DFT results

## L10 PtZn in P4/mmm
r2SCAN results
resistivity times mean free path, ρλ (mean over directions): 10.64 10⁻¹⁶ Ω m²
resistivity times mean free path, ρλ (in the basal plane): 12.82 10⁻¹⁶ Ω m²
resistivity times mean free path, ρλ (along c): 7.945 10⁻¹⁶ Ω m²
Poisson's ratio (Hill average): 0.338
longitudinal speed of sound in a polycrystal: 4.382 km/s
transverse speed of sound in a polycrystal: 2.170 km/s

## InCu2Sb in P-6m2
PBEsol results
resistivity times mean free path, ρλ (mean over directions): 11.27 10⁻¹⁶ Ω m²
resistivity times mean free path, ρλ (in the basal plane): 10.07 10⁻¹⁶ Ω m²
resistivity times mean free path, ρλ (along c): 14.80 10⁻¹⁶ Ω m²
Poisson's ratio (Hill average): 0.322
longitudinal speed of sound in a polycrystal: 4.139 km/s
transverse speed of sound in a polycrystal: 2.120 km/s

## WMoB in P3m1, trigonal
PBEsol results
resistivity times mean free path, ρλ (mean over directions): 10.16 10⁻¹⁶ Ω m²
resistivity times mean free path, ρλ (in the basal plane): 12.25 10⁻¹⁶ Ω m²
resistivity times mean free path, ρλ (along c): 7.579 10⁻¹⁶ Ω m²
Poisson's ratio (Hill average): 0.258
longitudinal speed of sound in a polycrystal: 6.330 km/s
transverse speed of sound in a polycrystal: 3.614 km/s

## TiMoN in P3m1, trigonal
PBEsol results
resistivity times mean free path, ρλ (mean over directions): 11.40 10⁻¹⁶ Ω m²
resistivity times mean free path, ρλ (in the basal plane): 11.78 10⁻¹⁶ Ω m²
resistivity times mean free path, ρλ (along c): 10.70 10⁻¹⁶ Ω m²
Poisson's ratio (Hill average): 0.270
longitudinal speed of sound in a polycrystal: 7.630 km/s
transverse speed of sound in a polycrystal: 4.283 km/s

## TaRhCo2 in P4/mmm, tetragonal
PBEsol results
resistivity times mean free path, ρλ (mean over directions): 9.757 10⁻¹⁶ Ω m²
resistivity times mean free path, ρλ (in the basal plane): 10.00 10⁻¹⁶ Ω m²
resistivity times mean free path, ρλ (along c): 9.298 10⁻¹⁶ Ω m²
Poisson's ratio (Hill average): 0.266
longitudinal speed of sound in a polycrystal: 6.028 km/s
transverse speed of sound in a polycrystal: 3.404 km/s

## WVC2 in P-3m1
PBEsol results
resistivity times mean free path, ρλ (mean over directions): 7.845 10⁻¹⁶ Ω m²
resistivity times mean free path, ρλ (in the basal plane): 7.965 10⁻¹⁶ Ω m²
resistivity times mean free path, ρλ (along c): 7.615 10⁻¹⁶ Ω m²
Poisson's ratio (Hill average): 0.235
longitudinal speed of sound in a polycrystal: 7.643 km/s
transverse speed of sound in a polycrystal: 4.496 km/s

## Ti2MoRu in P4/mmm, tetragonal
PBEsol results
resistivity times mean free path, ρλ (mean over directions): 6.782 10⁻¹⁶ Ω m²
resistivity times mean free path, ρλ (in the basal plane): 6.238 10⁻¹⁶ Ω m²
resistivity times mean free path, ρλ (along c): 8.214 10⁻¹⁶ Ω m²
Poisson's ratio (Hill average): 0.326
longitudinal speed of sound in a polycrystal: 6.205 km/s
transverse speed of sound in a polycrystal: 3.153 km/s

## HfNbN2 in P-6m2, hexagonal
PBEsol results
resistivity times mean free path, ρλ (mean over directions): 12.96 10⁻¹⁶ Ω m²
resistivity times mean free path, ρλ (in the basal plane): 17.97 10⁻¹⁶ Ω m²
resistivity times mean free path, ρλ (along c): 8.325 10⁻¹⁶ Ω m²
Poisson's ratio (Hill average): 0.259
longitudinal speed of sound in a polycrystal: 6.880 km/s
transverse speed of sound in a polycrystal: 3.926 km/s

## TaNbC2 in P-3m1
PBEsol results
resistivity times mean free path, ρλ (mean over directions): 10.94 10⁻¹⁶ Ω m²
resistivity times mean free path, ρλ (in the basal plane): 13.21 10⁻¹⁶ Ω m²
resistivity times mean free path, ρλ (along c): 8.137 10⁻¹⁶ Ω m²
Poisson's ratio (Hill average): 0.265
longitudinal speed of sound in a polycrystal: 7.020 km/s
transverse speed of sound in a polycrystal: 3.971 km/s

## ZrVC2 in P4/mmm, tetragonal
PBEsol results
resistivity times mean free path, ρλ (mean over directions): 10.32 10⁻¹⁶ Ω m²
resistivity times mean free path, ρλ (in the basal plane): 12.38 10⁻¹⁶ Ω m²
resistivity times mean free path, ρλ (along c): 7.753 10⁻¹⁶ Ω m²
Poisson's ratio (Hill average): 0.214
longitudinal speed of sound in a polycrystal: 8.876 km/s
transverse speed of sound in a polycrystal: 5.353 km/s

## NbCo2Al in P4/mmm, tetragonal
PBEsol results
resistivity times mean free path, ρλ (mean over directions): 8.073 10⁻¹⁶ Ω m²
resistivity times mean free path, ρλ (in the basal plane): 8.000 10⁻¹⁶ Ω m²
resistivity times mean free path, ρλ (along c): 8.225 10⁻¹⁶ Ω m²
Poisson's ratio (Hill average): 0.296
longitudinal speed of sound in a polycrystal: 6.577 km/s
transverse speed of sound in a polycrystal: 3.542 km/s

## NiRuAl in P3m1, trigonal
PBEsol results
resistivity times mean free path, ρλ (mean over directions): 12.63 10⁻¹⁶ Ω m²
resistivity times mean free path, ρλ (in the basal plane): 13.53 10⁻¹⁶ Ω m²
resistivity times mean free path, ρλ (along c): 11.15 10⁻¹⁶ Ω m²
Poisson's ratio (Hill average): 0.307
longitudinal speed of sound in a polycrystal: 6.433 km/s
transverse speed of sound in a polycrystal: 3.396 km/s

## TaNbC in P3m1, trigonal
r2SCAN results
resistivity times mean free path, ρλ (mean over directions): 24.03 10⁻¹⁶ Ω m²
resistivity times mean free path, ρλ (in the basal plane): 25.78 10⁻¹⁶ Ω m²
resistivity times mean free path, ρλ (along c): 21.17 10⁻¹⁶ Ω m²
Poisson's ratio (Hill average): 0.278
longitudinal speed of sound in a polycrystal: 6.145 km/s
transverse speed of sound in a polycrystal: 3.406 km/s

## RuCuAl2 in P4/mmm, tetragonal
PBEsol results
resistivity times mean free path, ρλ (mean over directions): 12.03 10⁻¹⁶ Ω m²
resistivity times mean free path, ρλ (in the basal plane): 11.98 10⁻¹⁶ Ω m²
resistivity times mean free path, ρλ (along c): 12.13 10⁻¹⁶ Ω m²
Poisson's ratio (Hill average): 0.274
longitudinal speed of sound in a polycrystal: 6.493 km/s
transverse speed of sound in a polycrystal: 3.622 km/s

## IrSn in P63/mmc, hexagonal, same cell size and shape as AuSn
PBEsol results
resistivity times mean free path, ρλ (mean over directions): 12.23 10⁻¹⁶ Ω m²
resistivity times mean free path, ρλ (in the basal plane): 11.84 10⁻¹⁶ Ω m²
resistivity times mean free path, ρλ (along c): 13.11 10⁻¹⁶ Ω m²

## NiAs-type NiSb
r2SCAN results
resistivity times mean free path, ρλ (mean over directions): 10.20 10⁻¹⁶ Ω m²
resistivity times mean free path, ρλ (in the basal plane): 9.981 10⁻¹⁶ Ω m²
resistivity times mean free path, ρλ (along c): 10.68 10⁻¹⁶ Ω m²
Poisson's ratio (Hill average): 0.297
longitudinal speed of sound in a polycrystal: 4.804 km/s
transverse speed of sound in a polycrystal: 2.580 km/s